DFT results

When Hf on Zr's site next to Ti on Zr's site in monoclinic ZrO2 (P21/c) (charge -2, spin 1, about C1 symmetry) is calculated with DD-PBE0 on HSE06 geometries, the integrated spin density summed over all Hf sites is 0.01 electrons, the integrated spin density summed over all O sites is 0.27 electrons, the integrated spin density summed over all Ti sites is 1.55 electrons and the integrated spin density summed over all Zr sites is 0.16 electrons.

We ran HSE06//r2SCAN+rVV10 on monolayer H-terminated Ge(110) (one H per top Ge atom) after adsorbing 1.5 HCl molecules per nm² (1.36 nm^2 surface supercell) (remark: a rebuilt layer, which a real surface needn't reach; r2SCAN+rVV10 missed its lab check on level shifts) and found that its valence-band maximum (VBM) of the upper half-slab on the absolute vacuum scale is -5.07 eV and its conduction band edge of the slab's upper half on the absolute (vacuum) scale is -3.57 eV.

When the gas-phase addition CrO2Cl2 + NH3 → Cr(NH2O)(OH)Cl2 is calculated with ωB97M-V//ωB97X-D3(BJ) (remark: not checked against measurements; part of the path wasn't followed, so the barrier may be higher), the enthalpy of the transition state at 298 K relative to the separated reactants for step 2 of 2 on the triplet pathway is -7.9 kJ mol⁻¹.

When the reactant complex of the gas-phase protolysis BBr3 + PH3 → BBr2PH2 + HBr (singlet) is calculated with ωB97X-D3(BJ), the d(H–Br) for the bond formed by the reaction is 3.45 Å and the bond order (Mayer) of the H–Br bond formed on going from reactants to products is 0.00.

When the band of the Si-O stretch of OH bonded to Si (mixed with the bend of OH bonded to Si; motion of the slab's own bonds; the lower in wavenumber of 2 such; 2 modes per cell) at the reacting site after the step O-Ru(C5H5)* + H2O + H2O → O-Ru(OH)* + CpH + H2O (earlier: RuCp2 binds at O-H and loses Cp as CpH) on α-cristobalite SiO2(101) with 4.9 single silanols per nm² (1.6 nm² cell) is calculated with rev-vdW-DF2 (remark: such values missed their lab check in r2SCAN+rVV10; the product may have lower forms), the intensity-weighted band centre (harmonic) is 861 cm⁻¹.

We ran transition-state theory on RPBE on a single molybdenum adatom on Co(0001) whose surface layer is a quarter Bi (remark: not checked against measurements; the adatom is metastable, as it's lower once it enters or rearranges the surface; a lower route may have been missed; the added element's arrangement is assumed; the prefactor is assumed, and may be tenfold off) and found that its kex per path, adatom ↔ surface atom (T = 25 °C) is 88 s⁻¹, its kex per path, adatom ↔ surface atom (T = 100 °C) is 11000 s⁻¹, its kex per path, adatom ↔ surface atom (T = 250 °C) is 2.6e+06 s⁻¹ and its kex per path, adatom ↔ surface atom (T = 400 °C) is 5.5e+07 s⁻¹.

When the reaction C2H5* + H* → C2H6(g) (recombinative desorption) at an adatom and the nearest rest atom (N-C2H5 and In-H) on otherwise H-passivated InN(0001) slab with the 2×2 N-adatom structure (periodic surface cell, 1.30 nm²) is calculated with r2SCAN+rVV10 (remark: this method missed its lab check on barriers), the E_act is 3.83 eV and the Ea,rev (from adsorbed products) is 2.40 eV.

We ran HSE06-D3(BJ) on r2SCAN+rVV10 geometries on an antiparallel bilayer of CdI2-type ZnBr2 on ZrS2 midway between AbC AcB and AbC BaC stacking (sites lettered from the bottom, anions in capitals, strained to a common lattice) (remark: not checked against measurements; sensitive to the layer spacing, which this method didn't relax) and found that its total energy relative to the AbC AcB stacking is 21.65 meV per unit cell.

We ran PBEsol ΔSCF on r2SCAN+rVV10 geometries on a surface In atom (bonded to 5 O; 1.5 Å below the adsorbate-free surface's top heavy atom) beside the adsorbed product of the step O-H* + Si2Cl6 → O-Si(SiCl3)Cl2* + HCl (SiCl3 = trichlorosilyl) on hydroxylated bixbyite In2O3(111), with 3.4 bridging OH per nm² (coverage 0.56 per nm²) (remark: its lab check passed, but had no case like this; its calibration, in a metal, may not carry over; the product may have lower forms) and found that its In 3d5/2 core ionization energy (relative to the vacuum level of the surface with no adsorbate, calibrated using one experimental peak) is 448.66 eV.

When a surface C atom (bonded to H and 3 C; 0.1 Å above the adsorbate-free surface's top heavy atom) beside reacted AlMe2Cl (split into CH2AlCl (on C), CH3 (on C) and H (on C)) on bare diamond(100), with symmetric dimers (2×1) (coverage 0.99 per nm²) is calculated with r2SCAN on r2SCAN+rVV10 geometries (remark: other products may be lower), the ground-state QTAIM charge of C is 0.00 e and the atoms-in-molecules (AIM) charge on C with the core vacancy present and its charge counted is -0.99 e.

When a Pd atom occupying a Ga lattice site (Pd_Ga) in zinc-blende gallium antimonide is calculated with r2SCAN+rVV10 with HSE06 band edges (remark: a further charge may be stable), the maximum stable charge state, q_max is 0.00 e and the lowest stable charge state q is -2 e.

We ran RPBE//rev-vdW-DF2 on the formation of SiI₂* and iPr-amd* from SiI₂N(C(CH₃)(NCH(CH₃)₂))(CH(CH₃)₂)* on the CoSi₂(110) surface terminated by Co and Si atoms (iPr-amd: N,N'-diisopropylacetamidinate) (remark: not checked against measurements; an adsorbate has partly split) and found that its reaction energy for separately adsorbed reactants and products is -0.54 eV.

We ran r²SCAN on CdTe (cadmium telluride) (F4̄3m, No. 216) (under [100] uniaxial compressive stress) (remark: past the first instability in r2SCAN) and found that its ρv² of the softest acoustic phonon as q → 0 (compressive strain ε = 30%) is 5.2 GPa.

We ran DD-RSH-CAM on interstitial F (Fᵢ) in ordered ZnSe₀.₂₅S₀.₇₅ (P4̄3m, No. 215) (chemically ordered alloy) (remark: a lower state may be missing; this method missed its lab check) and found that its maximum stable charge state, q_max is 1 e and its lowest stable charge state q is -1 e.

When the Si–Cl bond-breaking reaction of SiH₃-Cl with HF in water (plus 3 explicit H2O, etchant conc. 1 M, proceeding associatively) is calculated with PBE0-D3(BJ)/SMD//B3LYP-D4 (remark: this method missed its lab check; the change with temperature is unreliable), the decadic logarithm of the Eyring–Polanyi rate per bond in s⁻¹ at 80 °C with etchant at 1 mol dm⁻³ is 7.7.

We ran HSE on the silicon dangling-bond defect with one germanium, one oxygen and one silicon neighbor close to the interface of SiO₂ on Si₀.₅Ge₀.₅(001) strained to the silicon lattice constant (0.7 Å into the Si0.5Ge0.5 from interface 2, total charge -1, reaction: Si-H + H in a bond of the channel → bare Si + H2) (remark: one path at one site in one model; the bonds that change differ from those named; the products have a lower arrangement; this method missed its lab check) and found that its energy of the final state relative to the neutral dangling bond alone, H2 in the gas and an electron at the conduction edge of Si0.5Ge0.5 is 0.67 eV.